r²SCAN run on TiPt3/CdSe (0001) stack finished: interfacial energy γ = 1.06 J/m^2
r2SCAN+rVV10 run on Nb2Se (001) [C2/m]/AuSn4 (110) [Ccce] finished: W_sep = 1.13 J/m^2, minimum interfacial distance = 2.88 Å, Φ(Nb2Se) − Φ(AuSn4) = -0.71 eV
r2SCAN with HSE06 band edges run on ScAg/InGaAs2 (110) stack (remark: this method failed its lab check) finished: ΦBn = -0.15 eV, ΦBp = 0.67 eV
r2SCAN+rVV10 run on PbWO4 (101) with an Al (111) overlayer finished: interfacial distance = 2.36 Å
r2SCAN+rVV10 run on YPO4 (100) [I41/amd]/CaF2 (111) [Fm-3m] finished: W_sep = 0.82 J/m^2, minimum interfacial distance = 2.19 Å, interfacial dipole shift = 0.64 eV
r²SCAN run on Pd/Ge (001) stack finished: interfacial energy γ = -2.53 J/m^2
r2SCAN+rVV10 run on MoB (112) with a Ca (001) overlayer finished: W_sep = 2.31 J/m^2, work of adhesion (capped at twice the metal surface energy) = 1.10 J/m^2, wetting angle θ = 0 °, interfacial distance = 2.19 Å
r2SCAN+rVV10 run on Pm-3m PbTiO3(100) on I-42m Cu2CdSnS4(001) finished: W_sep = 0.83 J/m^2, minimum interfacial distance = 1.95 Å, interfacial dipole shift = 0.15 eV
r²SCAN run on As_Si at the Y3Si5(0001)/Si(111) interface, 0.65×10¹⁴ cm⁻² (remark: an idealized interface; this method failed its lab check) finished: segregation energy from bulk Si = -0.78 eV, segregation energy E_seg from the Y3Si5 interior = 0.30 eV, Schottky barrier height change for electrons relative to the clean interface = 0.00 eV
r2SCAN+rVV10 with HSE06 band edges run on TbAs (100) [Fm-3m] on top of Bi2Se3 (0001) [R-3m] (remark: this method failed a lab check: a barrier's change between two metals on one substrate; 4f levels left out) finished: ΦBp = 1.15 eV
r2SCAN+rVV10 with HSE06 band edges run on Cmcm Zr3AlN(001) on P-62m CaP(10-10) (remark: this method failed a lab check: a barrier's change between two metals on one substrate) finished: ΦBn = 0.16 eV, ΦBp = 0.87 eV
r2SCAN+rVV10 run on Cu(111) on NaTaO3(001) (orthorhombic perovskite structure) (remark: this method failed a lab check: a work of adhesion's change between two substrates) finished: W_sep = 0.85 J/m^2, work of adhesion (capped at twice the metal surface energy) = 0.85 J/m^2, wetting angle θ = 123 °